DFT results

crystal; space group; case; method; remark; isotropic component of the ¹⁷⁷Hf hyperfine tensor [MHz]; ¹⁷⁷Hf anisotropic hyperfine parameter b (A∥ = a + 2b) [MHz]
monoclinic HfO2; P21/c; Nb on Hf's site next to a vacancy of O, charge -3, spin 1, on the O site with 3 Hf at a mean 2.08 Å, about C1 symmetry, nucleus: Hf with 6 O at 2.11 to 2.46 Å and 1 Nb at 2.78 Å, 2.78 Å from the atom with the most spin; DD-PBE0 on HSE06 geometries; "hardly checked against measurements for such a metal; the ground state is unsure; the isotropic part lacks core polarization"; 63.4; 4.05
HfZrO₄; Pc; substitutional aluminum impurity at the zirconium site paired with a substitutional fluorine impurity at the oxygen site, polar orthorhombic phase, Hf and Zr in alternate (001) planes, charge -1, spin 1/2, on the O site with 1 Hf and 2 Zr at a mean 2.11 Å, about C1 symmetry, nucleus: Hf with 7 O at 2.06 to 2.28 Å, 3.57 Å from the atom with the most spin; r2SCAN on HSE06 geometries; "hardly checked against measurements for such a metal; the isotropic part lacks core polarization"; 6.99; 0.38